C₅H₁₂ClNO [P2₁/c, monoclinic] was studied in r2SCAN+rVV10 shifted to the HSE06 gap, where its refractive index at 589 nm (at 19° from c) equals 1.60, its refractive index at 589 nm (along b) equals 1.63 and its refractive index at 589 nm (at 25° from a) equals 1.66.